First-principles data

Ba3Sb2P [#189]
functional: MACE-MPA-0 (machine-learned potential)
lowest optical phonon frequency at Γ (imaginary shown as negative): 52.11 cm-1

Al3GaBP5 [#8], +1% uniaxial strain along [001]
functional: DFT (PBEsol)
hole effective mass (harmonic mean over directions): 0.296 mₑ
strain energy: 0.623 meV/atom
uniaxial stress (tension positive): 1.113 GPa

Cd6S5Te [#146]
functional: r2SCAN meta-GGA
effective mass of electrons: 0.14 mₑ

FeCoPt2Ni2 [#187], at 6 GPa
functional: PBEsol+DMFT
theoretical E_g: 0.00 eV

In2Ga3P5 [Cm]
functional: r2SCAN meta-GGA
hole effective mass (harmonic mean over directions): 0.225 mₑ

WCo4NiSi9 [R3m], -3.6% uniaxial strain along [1-100], other dimensions held
functional: HISS
theoretical E_g: 0.00 eV

NaScSn2O6 [#146]
functional: vdW-DF-C09
effective mass of electrons: 0.40 mₑ

Ge2Si11C [#44], +0.8% biaxial strain in the (100) plane
functional: r2SCAN meta-GGA
atomic volume: 19.0 Å^3/atom